Calculated properties

amorphous 28.2In₂O₃·43.6ZnO·28.2SnO₂ by r2SCAN with HSE06's shift (remark: a learned potential made the glass) → refractive index at 633 nm 2.128
amorphous 90.1HfO₂-9.9Ta₂O₅ (mol%) by r2SCAN+rVV10 (remark: a learned potential made the glass) → density 9.225 g/cm³, Young's modulus 137 GPa, mean coordination of the cations 6.34, mean bond length 2.087 Å, formation energy -3.58 eV/atom
a-Si₀.₈Al₀.₁₅Ti₀.₀₅O₁.₁₅N₀.₅₁₇ by HSE06 hybrid DFT (remark: a learned potential made the glass) → calculated gap with tail states 3.99 eV
amorphous 58.7In₂O₃·41.3SnO₂ by r2SCAN with HSE06's shift (remark: a learned potential made the glass) → refractive index at 633 nm 2.138
amorphous 49.7HfO₂-19.1La₂O₃-22.9TiO₂-8.3Sc₂O₃ (mol%) by r2SCAN with HSE06's shift (remark: a learned potential made the glass) → calculated Tauc gap 4.49 eV, refractive index at 633 nm 2.107
amorphous 16.3Bi₂O₃-8.1TiO₂-75.6TeO₂ (mol%) by r2SCAN+rVV10 (remark: a learned potential made the glass) → density 6.257 g/cm³, Young's modulus 41.7 GPa, mean coordination of the cations 4.63, mean bond length 2.093 Å, formation energy -1.34 eV/atom
Fe₇₈Co₁₂P₁₀ metallic glass by r2SCAN meta-GGA (remark: a learned potential made the glass) → density 7.494 g/cm³, mean coordination 12.6, mean bond length 2.569 Å, formation energy -0.00810 eV/atom
a-Si₀.₇₁Mg₀.₂₄Y₀.₀₅O₀.₆₄₅N₀.₇₂₇ by r2SCAN meta-GGA (remark: a learned potential made the glass) → static dielectric constant 8.82
amorphous Sn62In26Zn12 oxide by r2SCAN with HSE06's shift (remark: a learned potential made the glass) → refractive index at 633 nm 2.085
a-Si₆₅H₃₅ (density 2.146 g/cm³) by r2SCAN+rVV10 (remark: a learned potential made the glass) → Young's modulus 81.2 GPa, mean coordination 4.01, mean bond length 2.323 Å, formation energy 0.219 eV/atom, pressure 4.7 GPa
amorphous Si40Se52S8 by r2SCAN+rVV10 (remark: a learned potential made the glass) → density 3.108 g/cm³, Young's modulus 20.0 GPa, mean coordination 2.80, mean bond length 2.286 Å, formation energy -0.357 eV/atom
amorphous 29.5La₂O₃-48.5HfO₂-22Al₂O₃ (mol%) by r2SCAN+rVV10 (remark: a learned potential made the glass) → density 6.546 g/cm³, Young's modulus 108 GPa, mean coordination of the cations 5.97, mean bond length 2.215 Å, formation energy -3.62 eV/atom
amorphous 88.3ZnO-11.7Ga₂O₃ (mol%) by r2SCAN with HSE06's shift (remark: a learned potential made the glass) → refractive index at 633 nm 2.003
amorphous 35.8La₂O₃-20.3Al₂O₃-37.4HfO₂-6.5Sc₂O₃ (mol%) by r2SCAN+rVV10 (remark: a learned potential made the glass) → density 6.162 g/cm³, Young's modulus 98.3 GPa, mean coordination of the cations 5.92, mean bond length 2.245 Å, formation energy -3.63 eV/atom
a-HfO₀.₉₁₈N₀.₇₂₁ by r2SCAN+rVV10 (remark: a learned potential made the glass) → density 9.943 g/cm³, Young's modulus 167 GPa, mean coordination of the cations 5.91, mean bond length 2.132 Å, formation energy -2.80 eV/atom
amorphous 74.8Ta₂O₅-12.1Nb₂O₅-13.1TiO₂ (mol%) by r2SCAN meta-GGA (remark: a learned potential made the glass) → static dielectric constant 20.5
amorphous 40.8In₂O₃-36.6SnO₂-22.5WO₃ (mol%) by r2SCAN meta-GGA (remark: a learned potential made the glass) → static dielectric constant 16.5
amorphous 55La₂O₃-45HfO₂ (mol%) by r2SCAN with HSE06's shift (remark: a learned potential made the glass) → calculated Tauc gap 5.19 eV, refractive index at 633 nm 2.065
amorphous 40SiO₂-35HfO₂-25ZrO₂ (mol%) by r2SCAN with HSE06's shift (remark: a learned potential made the glass) → calculated Tauc gap 5.61 eV, refractive index at 633 nm 1.858
amorphous Si60La25Al15 oxide by a learned potential → density 3.390 g/cm³, number density 67.73 atoms/nm³, mean coordination of the cations 4.752
amorphous Ge34Sb15Te51 by r2SCAN with HSE06's shift (remark: a learned potential made the glass; this method failed a lab check: Tauc gap, between like materials) → calculated Tauc gap 0.382 eV
amorphous Ge39Te50S11 by r2SCAN with HSE06's shift (remark: a learned potential made the glass; this method failed a lab check: Tauc gap, between like materials) → calculated Tauc gap 0.574 eV
amorphous Si72N28 at 2.583 g/cm³ by r2SCAN with HSE06's shift (remark: a learned potential made the glass; this method failed a lab check: refractive index) → refractive index at 633 nm 3.314
amorphous Hf37La31Al25Ta7 oxide by r2SCAN with HSE06's shift (remark: a learned potential made the glass) → calculated Tauc gap 5.43 eV, refractive index at 633 nm 1.985
a-Ge₃₇As₂₈Sb₅Se₃₀ by r2SCAN meta-GGA (remark: a learned potential made the glass) → static dielectric constant 21.3
amorphous 42.5Ta₂O₅-50.7SiO₂-6.7Nb₂O₅ (mol%) by r2SCAN meta-GGA (remark: a learned potential made the glass) → static dielectric constant 12.7
amorphous Ga35Al27Si20Sn18 oxide by r2SCAN+rVV10 (remark: a learned potential made the glass) → density 4.398 g/cm³, Young's modulus 118 GPa, mean coordination of the cations 4.71, mean bond length 1.862 Å, formation energy -2.43 eV/atom
amorphous 66.7SiO₂-20.7Al₂O₃-12.7B₂O₃ (mol%) by r2SCAN+rVV10 (remark: a learned potential made the glass) → density 2.299 g/cm³, Young's modulus 64.1 GPa, mean coordination of the cations 3.89, mean bond length 1.633 Å, formation energy -2.92 eV/atom
amorphous 83.9ZrO₂-7.5Al₂O₃-8.6MgO (mol%) by r2SCAN with HSE06's shift (remark: a learned potential made the glass) → calculated Tauc gap 5.22 eV, refractive index at 633 nm 2.091
amorphous Fe65B21Ni14 by r2SCAN meta-GGA (remark: a learned potential made the glass) → density 7.487 g/cm³, mean coordination 12.1, mean bond length 2.451 Å, formation energy 0.0118 eV/atom
amorphous 54In₂O₃-41.3SiO₂-4.8Al₂O₃ (mol%) by r2SCAN with HSE06's shift (remark: a learned potential made the glass) → calculated Tauc gap 2.75 eV, refractive index at 633 nm 1.916
amorphous In57Sn26W17 oxide by r2SCAN+rVV10 (remark: a learned potential made the glass) → density 6.895 g/cm³, Young's modulus 102 GPa, mean coordination of the cations 5.75, mean bond length 2.088 Å, formation energy -1.88 eV/atom